Computed values

| compound | system | theory | remark | log₁₀ of the net reaction rate per surface site (s⁻¹) at 150 °C, side reactions ignored | log₁₀ of the net reaction rate per surface site (s⁻¹) at 250 °C, side reactions ignored | log₁₀ of the net reaction rate per surface site (s⁻¹) at 350 °C, side reactions ignored |
|---|---|---|---|---|---|---|
| dried a-SiO$_{2}$ substrate with strained Si exposed at the surface and free OH at 1.4 groups/nm² | reaction [C6H5N]H* + HfCl4 → [C6H5N]HfCl3* + HCl at a full inhibitor layer of aniline (bound by aniline → C6H6N* + H*; 1.4 per nm²), less one molecule per cell,, surface cell area 1.45 nm², p = 10 Pa | transition-state theory on rev-vdW-DF2//r²SCAN+rVV10 | not checked against measurements; an unconfirmed saddle; one patch of a glass that a learned potential made; the slab has a lower form; with estimated vibrations | -8.1 | -6.3 | -5.4 |